Calculated properties

r2SCAN predicts that amorphous B0.9Al0.1O1.5 on monolayer MoS2 (remark: a learned potential made the glass; this method failed its lab check) has a volumetric mass density of the gate dielectric of 1.621 g/cc and a high-frequency dielectric constant of the insulator of 1.967. r2SCAN gives a-Tm0.6Al0.4O0.91N0.39 on top of InGaAs2 (remark: a learned potential made the glass; this method failed its lab check) a volumetric mass density of the gate dielectric of 7.079 g/cc and a high-frequency dielectric constant of the insulator of 4.012. r2SCAN predicts that a-Sm0.7Si0.3O1.65 on top of GaN (remark: a learned potential made the glass) has a volumetric mass density of the gate dielectric of 5.885 g/cc and a high-frequency dielectric constant of the insulator of 3.447. r2SCAN gives a-Pr0.9Sc0.1O1.5 on top of GaN (remark: a learned potential made the glass) a volumetric mass density of the gate dielectric of 5.990 g/cc and a high-frequency dielectric constant of the insulator of 4.099. r2SCAN predicts that a-Y0.6Lu0.4O1.5 on top of GaP (remark: a learned potential made the glass; this method failed its lab check) has a volumetric mass density of the gate dielectric of 6.695 g/cc and a high-frequency dielectric constant of the insulator of 3.752. r2SCAN predicts that a-Ga0.8Zr0.2O1.6 on top of 4H-SiC (remark: a learned potential made the glass) has a volumetric mass density of the gate dielectric of 4.921 g/cc and a high-frequency dielectric constant of the insulator of 3.559. r2SCAN predicts that amorphous Mg0.9Hf0.1O1.1 on monolayer WSe2 (remark: a learned potential made the glass; this method failed its lab check) has a volumetric mass density of the gate dielectric of 3.921 g/cc and a high-frequency dielectric constant of the insulator of 3.063. r2SCAN gives a-Al0.6Si0.4O1.7 on top of MoTe2 monolayer (remark: a learned potential made the glass; this method failed its lab check) a volumetric mass density of the gate dielectric of 2.423 g/cc and a high-frequency dielectric constant of the insulator of 2.313. r2SCAN gives a-La0.7Zr0.3O1.65 on top of Si3Ge (remark: a learned potential made the glass; this method failed its lab check) a volumetric mass density of the gate dielectric of 5.916 g/cc and a high-frequency dielectric constant of the insulator of 4.278. r2SCAN gives a-Hf0.8Mg0.2O1.1N0.47 on top of 4H-SiC (remark: a learned potential made the glass) a volumetric mass density of the gate dielectric of 8.526 g/cc and a high-frequency dielectric constant of the insulator of 4.753. r2SCAN gives a-Tb0.8La0.2O1.5 on top of GaN (remark: a learned potential made the glass) a volumetric mass density of the gate dielectric of 7.427 g/cc and a high-frequency dielectric constant of the insulator of 3.920. r2SCAN predicts that a-Zr0.8Ga0.2O1.9 on top of MoS2 monolayer (remark: a learned potential made the glass; this method failed its lab check) has a volumetric mass density of the gate dielectric of 5.136 g/cc and a high-frequency dielectric constant of the insulator of 4.244. r2SCAN gives amorphous Ga0.6Si0.4O1.24N0.31 on 4H-SiC (remark: a learned potential made the glass) a volumetric mass density of the gate dielectric of 3.618 g/cc and a high-frequency dielectric constant of the insulator of 2.987. r2SCAN predicts that a-Mg0.9Ta0.1O0.7N0.3 on top of InGaAs2 (remark: a learned potential made the glass; this method failed its lab check) has a volumetric mass density of the gate dielectric of 3.796 g/cc and a high-frequency dielectric constant of the insulator of 3.619. r2SCAN predicts that a-Si0.6Al0.4O1.8 on top of Si (remark: a learned potential made the glass; this method failed its lab check) has a volumetric mass density of the gate dielectric of 2.327 g/cc and a high-frequency dielectric constant of the insulator of 2.228. r2SCAN gives a-Y0.7Hf0.3ON0.43 on top of 4H-SiC (remark: a learned potential made the glass) a volumetric mass density of the gate dielectric of 6.128 g/cc and a high-frequency dielectric constant of the insulator of 4.595. r2SCAN predicts that amorphous Y0.6Al0.4O1.5 on InGaAs2 (remark: a learned potential made the glass; this method failed its lab check) has a volumetric mass density of the gate dielectric of 4.285 g/cc and a high-frequency dielectric constant of the insulator of 3.353. r2SCAN predicts that a-HfSrO3 on top of GaN (remark: a learned potential made the glass) has a volumetric mass density of the gate dielectric of 6.504 g/cc and a high-frequency dielectric constant of the insulator of 3.462. r2SCAN predicts that amorphous La0.9Ca0.1O1.45 on GaN (remark: a learned potential made the glass) has a volumetric mass density of the gate dielectric of 5.599 g/cc and a high-frequency dielectric constant of the insulator of 4.005. r2SCAN predicts that a-Hf0.8La0.2O1.9 on top of In2AsP (remark: a learned potential made the glass; this method failed its lab check) has a volumetric mass density of the gate dielectric of 8.178 g/cc and a high-frequency dielectric constant of the insulator of 4.008. r2SCAN gives a-La0.7Sc0.3O1.09N0.27 on top of 4H-SiC (remark: a learned potential made the glass) a volumetric mass density of the gate dielectric of 5.453 g/cc and a high-frequency dielectric constant of the insulator of 4.674. r2SCAN predicts that amorphous MgO on Ge (remark: a learned potential made the glass; this method failed its lab check) has a volumetric mass density of the gate dielectric of 2.906 g/cc and a high-frequency dielectric constant of the insulator of 2.899. r2SCAN gives a-Hf0.5Y0.5O1.07N0.46 on top of 4H-SiC (remark: a learned potential made the glass) a volumetric mass density of the gate dielectric of 7.168 g/cc and a high-frequency dielectric constant of the insulator of 4.682. r2SCAN gives a-Ba2P2O7 on top of 4H-SiC (remark: a learned potential made the glass) a volumetric mass density of the gate dielectric of 3.912 g/cc and a high-frequency dielectric constant of the insulator of 2.555. r2SCAN gives a-Ti0.6Hf0.4O2 on top of Si (remark: a learned potential made the glass; this method failed its lab check) a volumetric mass density of the gate dielectric of 5.607 g/cc and a high-frequency dielectric constant of the insulator of 4.509. r2SCAN predicts that a-Tm2Zr2O7 on top of 4H-SiC (remark: a learned potential made the glass) has a volumetric mass density of the gate dielectric of 7.180 g/cc and a high-frequency dielectric constant of the insulator of 4.169. r2SCAN gives amorphous Si1O1.45N0.36 on 3C-SiC (remark: a learned potential made the glass; this method failed its lab check) a volumetric mass density of the gate dielectric of 2.407 g/cc and a high-frequency dielectric constant of the insulator of 2.474. r2SCAN gives a-Ho0.7Si0.3O1.65 on top of 4H-SiC (remark: a learned potential made the glass) a volumetric mass density of the gate dielectric of 6.822 g/cc and a high-frequency dielectric constant of the insulator of 3.325. r2SCAN gives amorphous Ta2Ti2O9 on GaN (remark: a learned potential made the glass) a volumetric mass density of the gate dielectric of 5.246 g/cc and a high-frequency dielectric constant of the insulator of 4.205. r2SCAN gives a-Mg0.8Sc0.2O1.1 on top of GaN (remark: a learned potential made the glass) a volumetric mass density of the gate dielectric of 3.149 g/cc and a high-frequency dielectric constant of the insulator of 3.181. r2SCAN predicts that a-Zr0.6Al0.4O1.8 on top of InSb (remark: a learned potential made the glass; this method failed its lab check) has a volumetric mass density of the gate dielectric of 4.509 g/cc and a high-frequency dielectric constant of the insulator of 3.832. r2SCAN gives a-Y0.7Si0.3O1.41N0.16 on top of SiGe3 (remark: a learned potential made the glass; this method failed its lab check) a volumetric mass density of the gate dielectric of 4.340 g/cc and a high-frequency dielectric constant of the insulator of 3.483.